Calculated properties

When Cd7(BF4)2S6 (P1, triclinic) (nonmagnetic calculation) is calculated with r2SCAN+rVV10, the density is 4.48 g/cm³ and the cohesive energy is 3.83 eV/atom.